According to r2SCAN, migration of the Cd interstitial in tantalum nitride (TaN) in P6̄m2 has a Q_Bader(Cd), lowest-energy state of 0.30 e, a local magnetic moment on Cd in the most stable configuration of 0 μB, a relaxation volume in the lowest-energy state of 30.1 Å³, a minimum Cd-N distance in the ground state of 2.14 Å and a minimum Cd-Ta distance in the ground state of 2.27 Å.
According to r2SCAN, Cd migration by the interstitial mechanism in TiC in Fm-3m has a net Bader charge of the Cd atom in the transition state of 0.40 e, a transition-state cadmium magnetic moment of 0 μB, a defect relaxation volume in the saddle-point configuration of 27.8 Å³, a minimum Cd-C distance at the transition state of 1.98 Å and a minimum Cd-Ti distance at the transition state of 2.26 Å.
At the r2SCAN level, the Na_Cd–Hᵢ pair in cadmium telluride (CdTe) (charge 0, atom: Cd with 4 Te at 2.79 to 2.91 Å and 1 Na at 3.28 Å, 3.3 Å from the defect) shows a ground-state partial charge on cadmium from Bader analysis of 0.56 e and a Δq_Bader(Cd) relative to the pristine bulk of -0.05 e.
At the r2SCAN level, Cd migration by the vacancy mechanism in RhSi in Pnma (on Si's site, paired with a vacancy of Si, axes b < a < c) shows a net Bader charge of the Cd atom in the transition state of 0.32 e, a transition-state cadmium magnetic moment of 0 μB, a defect relaxation volume in the saddle-point configuration of 6.8 Å³, a minimum Cd-Si distance at the transition state of 2.45 Å and a minimum Cd-Rh distance at the transition state of 2.52 Å.
According to r2SCAN, vacancy-mediated migration of Cd in molybdenum (Mo) in Im3̄m (occupying the Mo lattice site, associated with a missing Mo atom) has a net Bader charge of the Cd atom in the transition state of -0.24 e, a transition-state cadmium magnetic moment of 0 μB, a defect relaxation volume in the saddle-point configuration of -2.9 Å³ and a minimum Cd-Mo distance at the transition state of 2.76 Å.
At the r2SCAN level, vacancy-mediated migration of Cd in nickel monoaluminide (NiAl) in Pm3̄m (occupying the Ni lattice site, associated with a missing Ni atom) shows a net Bader charge of the Cd atom in the transition state of -1.00 e, a transition-state cadmium magnetic moment of 0 μB, a defect relaxation volume in the saddle-point configuration of 15.3 Å³, a minimum Cd-Al distance at the transition state of 2.61 Å and a minimum Cd-Ni distance at the transition state of 2.74 Å.
At the r2SCAN level, migration of the Cd interstitial in zirconium diboride (ZrB₂) in P6/mmm shows a net Bader charge of the Cd atom in the transition state of -0.30 e, a transition-state cadmium magnetic moment of 0 μB, a defect relaxation volume in the saddle-point configuration of 29.2 Å³, a minimum Cd-B distance at the transition state of 1.91 Å and a minimum Cd-Zr distance at the transition state of 2.37 Å.
At the r2SCAN level, vacancy-mediated migration of Cd in platinum dialuminide (PtAl₂) in Fm3̄m (occupying the Al lattice site, associated with a missing Al atom) shows a Q_Bader(Cd), lowest-energy state of 0.35 e, a local magnetic moment on Cd in the most stable configuration of 0 μB, a relaxation volume in the lowest-energy state of 1.9 Å³, a minimum Cd-Pt distance in the ground state of 2.66 Å and a minimum Cd-Al distance in the ground state of 2.97 Å.